DFT results

ordered InP₀.₅As₀.₂₅Sb₀.₂₅ [Pmm2] by PET-OMat-S (machine-learned potential) => formation energy -0.17 eV/atom